Calculated properties

RPBE//r²SCAN+rVV10 gives the reaction InCl3(g) → InCl2* + Cl* (dissociative adsorption) at neighbouring atoms of two dimers in one row (bare Si and bare Si) on otherwise H-covered Si(001)-2×1 (2.36 nm² cell) (remark: not checked against measurements) a reaction energy from separated reactants to product of -2.47 eV.